Simulation summary

Q: What does HISS give for a near-interface O vacancy in SiO2/4H-SiC(11-20) (distance to interface 1 = 0.6 Å, in a-SiO2, Si coordination number 2) (remark: one site in one model; the same calculation in HSE06 missed its lab check)?
A: The +2/+1 CTL referenced to the 4H-SiC VBM is 0.33 eV and the +1/0 CTL referenced to the 4H-SiC VBM is 0.33 eV.